Computed values

Within DFT-HSE06, vanadium on the hafnium site in tetragonal hafnium silicate (HfSiO4) [I41/amd, tetragonal] (-1 charge state, spin-1, near-Cs symmetry) is found to have a combined contribution of all hafnium atoms to the net spin magnetisation of 0.01 electrons, a combined contribution of all oxygen atoms to the net spin magnetisation of 0.09 electrons, a combined contribution of all silicon atoms to the net spin magnetisation of 0.01 electrons and a combined contribution of all vanadium atoms to the net spin magnetisation of 1.90 electrons.